DFT results

* trigonal GaCdCuO₃ (space group P3m1, No. 156): DFT (r2SCAN) cell volume per atom 11.1 A^3/atom